alpha-quartz SiO₂, (Sn_Si + V_O) complex, total magnetization (μB): 0 for q = 0, 1 for q = -1 by DD-r²SCAN (remark: from an extrapolated curve; such barriers missed their lab check, and real ones can be far lower) → classical barrier to electron trapping by the defect in charge state 0, from configuration-coordinate curves 0.02 eV
a single Ru adatom on W(110) with Au in a quarter of its top layer by r²SCAN+rVV10 (remark: not checked against measurements; the adatom is metastable, as it's lower once it enters or rearranges the surface; the added element's arrangement is assumed) → lowest hopping diffusion barrier 1.783 eV, energy barrier for the exchange mechanism with a surface atom 0.903 eV
rutile (TiO₂), V_O, charge +1, spin 1/2, about Cs symmetry, nucleus: Ti with 6 O at 1.99 to 2.05 Å, with the most spin by DD-PBE0 on HSE06 geometries (remark: the defect's images may have set the spin's place; its structure isn't quite that of the measured centre) → spin-up minus spin-down electron count in the atom's Voronoi cell 0.584 electrons
monoclinic HfO2 (space group P21/c), interstitial H next to interstitial N, net spin 1 μB at charge +1 and 0 μB at charge 0, in a metastable form at charge +1 by HSE06 hybrid DFT (remark: one charge is never the lowest (negative U); such values missed their lab check) → Franck–Condon energy E_FC in final charge state +1, from the ground-state geometry of initial charge state 0 1.35 eV, Huang–Rhys factor in charge state +1, starting from the geometry of charge state 0 51, 1D effective phonon energy ħΩ, charge +1, +1/0 CCD 23 meV, Franck–Condon energy E_FC in final charge state 0, from the ground-state geometry of initial charge state +1 1.81 eV, Huang–Rhys factor in charge state 0, starting from the geometry of charge state +1 51, 1D effective phonon energy ħΩ, charge 0, +1/0 CCD 32 meV
Y5Si3H (space group P63/mcm), r2SCAN structure by r2SCAN meta-GGA (remark: a lower, magnetic state may exist) → average carrier speed at the Fermi level 2.98 ×10⁵ m/s
HfZrO₄ (space group Pc, No. 7), N_O, polar orthorhombic phase, Hf and Zr in alternate (001) planes, charge +1, at a 3-fold site of O, C1 symmetry, local vibrational mode: the only one by r2SCAN meta-GGA (remark: its lab check passed, but had no case like this; may lie within the host's longitudinal optical band) → mode frequency (harmonic) 796 cm^-1
alpha-Al₂O₃ (space group R3̄c, No. 167), (Si_Al + Hᵢ) complex, charge -1, spin 1/2, about C3 symmetry, nucleus: Al with 6 O at 1.84 to 1.98 Å, 3.2 Å from the atom with the most spin, mean of 3 alike by PBEsol on HSE06 geometries (remark: the sign means little, as η is near 1) → ²⁷Al C_Q 1.89 MHz
B2 NiAl (space group Pm-3m), Sb on Ni's site by DFT (PBEsol) (remark: not checked against measurements) → triply degenerate eigenvalue of the elastic dipole tensor (> 0 for dilatation of the crystal) 17.3 eV